[LDA] monoclinic Mg3HfZr5 in Cm (remark: doubtful: it includes the strain energy of another functional's geometry): formation energy referenced to the R-3m phases of MgZr2 and MgHf2 = 1.803 meV atom⁻¹